Crystal & System & Functional & Remark & Result \\
\hline
interstitial H in amorphous In-Sn-Zn oxide (In:Sn:Zn = 3:1:2) & 145-atom sample no. 5, Fermi level at the conduction band minimum, against ½H2 & HSE06 (relaxed in HSE06) & a learned potential made the glass; not checked against measurements; includes a lasting rearrangement of the glass & formation energy of a hydroxyl with two nearby trapped electrons at the most stable site in charge state -1 0.25 eV \\
H interstitial in an amorphous In-Si mixed oxide (In:Si = 14:1 by moles of metal) & 152-atom supercell, sample 6, E$_F$ at the CBM, referenced to ½H$_2$ & r²SCAN & a learned potential made the glass; not checked against measurements & lowest defect formation energy over all sites, charge state +1 -1.72 eV; energy of formation at the most favourable site (charge -1, only the hydride included at -1) 1.46 eV \\
H interstitial in an amorphous In-Si mixed oxide (In:Si = 5:1 by moles of metal) & 155-atom supercell, sample 1, E$_F$ at the CBM, referenced to ½H$_2$ & DD-PBE0 & a learned potential made the glass; not checked against measurements; includes a lasting rearrangement of the glass & formation energy of a hydroxyl with two nearby trapped electrons at the most stable site in charge state -1 -0.26 eV \\
H interstitial in 1:1:1 (In:Sn:Zn) amorphous In-Sn-Zn oxide & 150-atom supercell, sample 3, E$_F$ at the CBM, referenced to ½H$_2$ & HISS & a learned potential made the glass; not checked against measurements; includes a lasting rearrangement of the glass & formation energy of a hydroxyl with two nearby trapped electrons at the most stable site in charge state -1 -0.97 eV \\
interstitial H in amorphous In-Ga-Mg oxide (In:Ga:Mg = 1:1:1) & 154-atom sample no. 4, Fermi level at the conduction band minimum, against ½H2 & r²SCAN & a learned potential made the glass; not checked against measurements & lowest defect formation energy over all sites, charge state +1 -0.95 eV; energy of formation at the most favourable site (charge -1, only the hydride included at -1) 0.54 eV; formation energy of a hydroxyl with two nearby trapped electrons at the most stable site in charge state -1 -0.10 eV \\
H interstitial in an amorphous Sn-Zn mixed oxide (Sn:Zn = 1:1 by moles of metal) & 155-atom supercell, sample 6, E$_F$ at the CBM, referenced to ½H$_2$ & HSE06 & a learned potential made the glass; not checked against measurements; includes a lasting rearrangement of the glass & formation energy of a hydroxyl with two nearby trapped electrons at the most stable site in charge state -1 0.75 eV \\